| Compound | Space group | System | experiment | Method | Bulk modulus B [GPa] |
|---|---|---|---|---|---|
| SnSi2C3 | I-4m2 | - | - | DFT-LDA | 198 |
| W | Im-3m | - | bulk modulus = 307 GPa | GGA-PBEsol | 323 |
| TaC | P63/mmc | started as NiAs type | TaC (Fm-3m): bulk modulus = 330 GPa (298 K, isothermal) | r²SCAN+rVV10 | 315 |
| cubic perovskite CsSnCl<sub>3</sub> | - | - | - | PET-OMat-S (machine-learned potential) | 22 |
| Sc<sub>2</sub>ZnO<sub>4</sub> | R3m, rhombohedral | - | - | SevenNet-l3i5 (machine-learned potential) | 149 |
| Ir4Pd4GeSi7 | Pm | - | - | PET-OMat-S (machine-learned potential) | 173 |
| ordered PbTe<sub>0.5</sub>Se<sub>2.5</sub> | C2/c, monoclinic | - | - | MACE-MPA-0 (machine-learned potential) | 30 |
| ordered AlSb<sub>0.25</sub>As<sub>0.75</sub> | P-43m, cubic | - | - | GGA-PBEsol | 67 |
| Li<sub>4</sub>Na<sub>2</sub>HgPb | P4/mmm, tetragonal | - | - | PET-OMAD-S (machine-learned potential) | 21 |
| CdHgSSe | P3m1 | - | - | MACE-MPA-0 (machine-learned potential) | 43 |
| MgCdZn2O4 | P3m1 | - | - | MACE-MPA-0 (machine-learned potential) | 108 |
| B2 RuAl | - | - | bulk modulus = 208 GPa | r²SCAN+rVV10 | 226 |